Simulation summary

According to r2SCAN, As₂Cu₂GdLi (P-3m1, no. 164) has a {0001} Wulff area fraction of 22 %.